DFT results

trigonal KThPt$_2$Sb$_2$ (potassium thorium platinum antimonide) (space group P-3m1, No. 164) by r²SCAN+rVV10 → L* 71, a* 8, CIELAB b* (+ yellow, − blue) 22, C* (CIELAB color) 24
monoclinic C$_{10}$H$_4$Cl$_2$N$_4$S$_4$ (space group P2$_1$/c, No. 14) by hybrid DFT (HSE06) → calculated VBM–CBM gap 2.0 eV